With harmonic transition-state theory on optB88-vdW//rev-vdW-DF2, we obtain for the surface reaction CHCHCCHO_ads → CHCHCCH_ads + O_ads on single-crystal Ir(100) (remark: the same calculation in rev-vdW-DF2 missed its lab check on barriers; the barrier may be too low, as DFT didn't follow the whole path) a log10(k_f/s⁻¹) at 200 °C of 2.3, a log10(k_f/s⁻¹) at 300 °C of 4.2, a log10(k_f/s⁻¹) at 400 °C of 5.6 and a 300 °C reverse rate constant per site at unit coverages, log10(k/s⁻¹) of 3.5. Calculations on HCOOH* → COOH* + H* on Mo(110) precovered with 1.7 (CH3)3CN/nm² (1.75 nm² cell) with harmonic transition-state theory on RPBE//rev-vdW-DF2 yield a log10(k_f/s⁻¹) at 200 °C of 12.6, a log10(k_f/s⁻¹) at 300 °C of 12.8, a log10(k_f/s⁻¹) at 400 °C of 12.9 and a 300 °C reverse rate constant per site at unit coverages, log10(k/s⁻¹) of 5.2. Calculations on the reaction RhCp(CO)* → Rh(Cp)* + CO* on Rh(100) with harmonic transition-state theory on RPBE//rev-vdW-DF2 (remark: a ligand is bound by another atom than usual; an adsorbate's ring lies on the surface, and has nearly left its metal) yield a log10(k_f/s⁻¹) at 200 °C of 12.7, a log10(k_f/s⁻¹) at 300 °C of 12.7 and a log10(k_f/s⁻¹) at 400 °C of 12.8.